DFT results

Crystal  Case  Method  Remark  Surface excess energy per unit area, averaged over the top and bottom surfaces and referenced to the crystal and free HF and H2O at 0 K [J/m^2]  Energy with respect to the bulk monoclinic (P21/c) phase and isolated HF and H2O molecules at 0 K [meV per cation]  Size of the vacuum-level shift from one face to the other [eV]
a free-standing (112) film of 8 cation layers cut from tetragonal (P42/nmc) Hf0.5Zr0.5O2  indexed on a 3.6 × 3.6 × 5.2 Å cell, Hf and Zr in alternate planes, with 1 × (O replaced by 2 F) on each face per 37 Å² cell  r2SCAN on r2SCAN+rVV10 geometries  not checked against measurements; the film left that phase as it relaxed, and what it became depends on the search  0.130  151.4  0.00